DFT results

Q: What does r²SCAN give for TiNi15Si4 (P4/mmm)?
A: The ΔH_f is -0.4 eV atom⁻¹.

Task: estimate the r²SCAN result for Cs3CaV2O8 (C2/m).
Answer: ΔH_f -2.5 eV atom⁻¹

Q: What does r2SCAN+rVV10 give for K3Ac3US8 (R-3m)?
A: The ΔH_f is -2.1 eV atom⁻¹.

Task: estimate the r2SCAN+rVV10 result for CaPb2SnCl8 (P2/m).
Answer: ΔH_f -1.7 eV atom⁻¹

Task: estimate the r2SCAN+rVV10 result for C8H13Cl2N5O4Zn (P-1).
Answer: ΔH_f -0.5 eV atom⁻¹

Q: What does r2SCAN+rVV10 give for C16H30Si2 (P-1)?
A: The ΔH_f is -0.1 eV atom⁻¹.

Task: estimate the r²SCAN result for SrAg8In4 (I4/mmm).
Answer: ΔH_f -0.1 eV atom⁻¹

Q: What does r²SCAN give for Fe3Pd6Au (P21/m)?
A: The ΔH_f is -0.1 eV atom⁻¹.

Q: What does r²SCAN give for Sr2VH6 (Fm-3m)?
A: The ΔH_f is -0.6 eV atom⁻¹.

Q: What does r²SCAN give for Cs2LaNp3O12 (R-3m)?
A: The ΔH_f is -2.9 eV atom⁻¹.

Q: What does r²SCAN give for Hf2ZnIn (P4/mmm)?
A: The ΔH_f is -0.2 eV atom⁻¹.

Q: What does r²SCAN give for KCa3(CO3)4 (R32)?
A: The ΔH_f is -2.2 eV atom⁻¹.

Q: What does r²SCAN give for CsLi2Cd2F7 (Imm2)?
A: The ΔH_f is -2.7 eV atom⁻¹.

Q: What does r2SCAN+rVV10 give for CaLaAgSe3 (Cmcm)?
A: The ΔH_f is -1.7 eV atom⁻¹.

Task: estimate the r²SCAN result for BaPd2SbAs (I4/mmm).
Answer: ΔH_f -0.9 eV atom⁻¹

Q: What does r²SCAN give for HgNb2O6 (C2/m)?
A: The ΔH_f is -2.3 eV atom⁻¹.

Q: What does r²SCAN give for Np2AsN2 (P-3m1)?
A: The ΔH_f is -1.5 eV atom⁻¹.

Q: What does r²SCAN give for FePd6Ag (P4/mmm)?
A: The ΔH_f is -0.1 eV atom⁻¹.

Task: estimate the r²SCAN result for GdB6O9(OH)3 (R3c).
Answer: ΔH_f -2.5 eV atom⁻¹

Task: estimate the r²SCAN result for Na3(H2SO4)(HSO4)3 (P1).
Answer: ΔH_f -1.5 eV atom⁻¹

Q: What does r²SCAN give for Y2Pt4GeSi3 (P-4m2)?
A: The ΔH_f is -1.1 eV atom⁻¹.

Q: What does r²SCAN give for Co2Pd6Cu (Fmmm)?
A: The ΔH_f is 0.0 eV atom⁻¹.

Q: What does r²SCAN give for Sc6CrBi2 (P-62m)?
A: The ΔH_f is -0.4 eV atom⁻¹.

Q: What does r²SCAN give for Y6SnSe3S2 (C2/m)?
A: The ΔH_f is -1.9 eV atom⁻¹.